Calculated properties

- monoclinic zirconium oxide, interstitial H neighboring a La atom occupying a Zr lattice site, charge +1, spin 1/2, about C1 symmetry, nucleus: Zr with 7 O at 2.03 to 2.32 Å, 3.95 Å from the atom with the most spin: HSE06 (remark: a lower, rearranged state exists; the isotropic part is numerically unsure by about 3 MHz; the isotropic part lacks core polarization) a_iso(⁹¹Zr) -7.51 MHz